Calculated properties

## aqueous species Sc(C$_{2}$H$_{5}$O$_{7}$P$_{2}$)(OH)(H$_{2}$O)$_{3}$⁻, distorted octahedral, singlet, ligand bound by 2 phosphoryl O, protonated at alcohol O and phosphoryl O; ligand, in any protonation state: 1-hydroxyethane-1,1-diphosphonate
ωB97M-V/SMD//B3LYP-D4 with no outer waters results
lowest Wiberg bond order from Sc to the ligand's phosphoryl O: 0.51
highest Wiberg bond order from Sc to the ligand's phosphoryl O: 0.56
WBO(Sc–OH): 0.81
min. Sc–O(aqua) Wiberg bond order (WBO): 0.27
WBI_max(Sc–OH₂): 0.31